DFT results

| formula | case | theory | remark | result |
|---|---|---|---|---|
| CN-precovered Mo(110) (4.5 CN per nm²) with adsorbed Mo(C6H6) | surface cell area 1.12 nm² | r²SCAN+rVV10//rev-vdW-DF2 | the same calculation in rev-vdW-DF2 missed its lab check on clean surfaces; the layer rearranges into a higher form than its reference, and a lower one may exist | ΔE_f (vs. Mo(s), CH4(g), H2(g)) 5.35 eV |
| atomic O adsorbed on Ru(0001) precovered with 3.9 C per nm² | 1.02 nm² cell | RPBE//rev-vdW-DF2 | the same calculation in rev-vdW-DF2 missed its lab check on clean surfaces; the layer rearranges into a higher form than its reference, and a lower one may exist; the search may have missed a lower arrangement of the layer | energy of formation from H2O(g) and H2(g) 0.51 eV; ΔE_ads relative to the clean surface (positive = weaker adsorption) 0.69 eV |
| substitutional F at the O site in low-density amorphous InGaZnO4 (ρ = 4.75 g/cm³) | at an O site with original bond lengths of 1.83 and 1.85 Å (Ga–O) and 1.90 Å (Zn–O), E_F at the CBM, relative to ½F2 and ½O2 | r2SCAN | a learned potential made the glass; not checked against measurements; one site in one model; in a larger cell the conduction band may take its electrons | energy of formation for charge state -1 0.38 eV |
| AlCl-precovered Rh(111) (9.9 AlCl per nm²) with adsorbed Rh(CO) | surface cell area 1.01 nm² | optB88-vdW//rev-vdW-DF2 | the same calculation in rev-vdW-DF2 missed its lab check on clean surfaces; the surface itself rearranges; the layer rearranges into a higher form than its reference, and a lower one may exist | formation energy ΔE_f with respect to solid rhodium and gaseous CH4, H2O and H2 1.95 eV; ΔE_ads relative to the clean surface (positive = weaker adsorption) 0.03 eV |